First-principles data

| Formula | System | Theory | Weight of Se-centered 4p orbitals in the vertical-ionization hole orbital [%] | r_rms of the orbital vacated on vertical ionisation [Å] |
|---|---|---|---|---|
| gaseous Se(tBu)2 | name: bis(tert-butyl)selenium | ωB97M-V//ωB97X-D3(BJ) | 92 | 1.6 |